First-principles data

Q: What does rev-vdW-DF2 give for the surface reaction OBO_ads → BO_ads + O_ads on single-crystal Rh(111) (remark: this method missed its lab check)?
A: The activation barrier from the adsorbed reactant is 1.37 eV.

Task: estimate the rev-vdW-DF2 result for *CHC → *CH + *C on RhSi(011) (MnP type, Si-terminated, cell axes b < a < c).
Answer: C-C distance in the transition state (breaking bond) 2.15 Å, magnitude of the transition state's imaginary frequency (rigid slab) 322 cm-1, net Bader charge on the adsorbate in the transition state -2.22 e and zero-point correction to the forward barrier -0.09 eV

Q: What does DFT (r2SCAN) give for Ce-doped o-ZrO₂ (Pca2₁) at 12.5% of the cation sites, with the dopants layered in successive adjacent cation planes perpendicular to a (stress-free conditions, Zr₂₈Ce₄O₆₄ computational cell, concerted polarization reversal of the whole cell via the tetragonal state) (remark: the same calculation in r2SCAN+rVV10 missed its lab check; real films switch at far lower fields)?
A: The intrinsic coercive field from the path's steepest slope (forward) is 7.1 MV/cm and the intrinsic coercive field from the path's steepest slope (backward) is 7.2 MV/cm.

Q: What does B3LYP-D4/C-PCM with no outer waters give for aqueous [Pb(C6H4N3)(H2O)5]⁺ (roughly pentagonal pyramidal, singlet, ligand bound by 1 ring N; ligand, in any protonation state: benzotriazole)?
A: The bond length from Pb to the ligand's ring N is 2.451 Å, the shortest bond length from Pb to water is 2.591 Å and the longest bond length from Pb to water is 2.839 Å.

Q: What does DFT-PBEsol give for rutile-type TiO₂ with 1 Zn on the Ti sublattice and 2 F on the O sublattice per 8-formula-unit cell (lowest arrangement found, stress-free, space group C2/m, the ideal rutile cell's axes a ≤ b, single domain at 0 K and fixed strain) (remark: the same calculation in r2SCAN+rVV10 missed its lab check; undoped rutile TiO2 comes out much too soft)?
A: The permittivity between fields of ±1 MV/cm (along b) is 116, the polarization induced by 1 MV/cm (along b) is 10.19 μC/cm² and the energy density stored at 1 MV/cm (along b) is 4.28 J/cm³.

Q: What does transition-state theory on HSE06-D3(BJ)//r²SCAN+rVV10 give for the reaction [CHO2]* + Mo(CO)6 → [CHO2]Mo(CO)5* + CO at a full inhibitor layer of HCOOH (bound by HCOOH + OH* → CHO2* + H2O; 4.1 per nm²) on amorphous SiO₂ with 4.1 OH/nm² (lateral cell area 1.45 nm², under 10 Pa of gas) (remark: not checked against measurements; from a constrained structure, not a true saddle; one patch of a glass that a learned potential made; the slab has a lower form; with estimated vibrations)?
A: The log10 of the net rate per site in s⁻¹, ignoring competing reactions (150 °C) is -10.5, the log10 of the net rate per site in s⁻¹, ignoring competing reactions (250 °C) is -8.5 and the log10 of the net rate per site in s⁻¹, ignoring competing reactions (350 °C) is -7.0.

Q: What does RPBE on rescaled r²SCAN geometries give for a suspended (100)-oriented film, 0.24 nm in thickness, of cubic PtAl in P2₁3 (2 atomic layers, both surfaces Al/Pt-terminated and cut 0.92 Å above the next Al/Pt plane, T = 300 K, transport along the lower-conductivity in-plane <100> direction) (remark: not checked against measurements)?
A: The ballistic conductance per width (Fermi level shifted by -0.2 eV) is 3.84 G₀/nm, the ballistic conductance per width (Fermi level shifted by -0.1 eV) is 3.93 G₀/nm, the ballistic conductance per width (Fermi level shifted by +0.1 eV) is 4.06 G₀/nm and the ballistic conductance per width (Fermi level shifted by +0.2 eV) is 4.11 G₀/nm.

Task: estimate the DFT (r2SCAN) result for non-polar orthorhombic (Pbcn) Hf0.5Zr0.5O2 (clamped to the polar phase's (001) plane at 0% biaxial strain, in its own lowest orientation, one quasi-random Hf16Zr16O64 cell) (remark: not checked against measurements).
Answer: energy relative to the polar Pca21 film 62.8 meV per formula unit